HSE06 gives a pair made of a N atom occupying an O lattice site and H in an interstitial position in monoclinic ZrO₂ (space group P2₁/c) (charge +1, spin 1/2, on the O site with 3 Zr at a mean 2.09 Å, about C1 symmetry, nucleus: Zr with 6 O at 2.10 to 2.22 Å, 1 N at 2.22 Å and 1 H at 2.38 Å, 2.22 Å from the atom with the most spin) (remark: this charge is never the stable one; the isotropic part lacks core polarization) an axial hyperfine parameter b of ⁹¹Zr (defined by A∥ = a + 2b) of -1.55 MHz.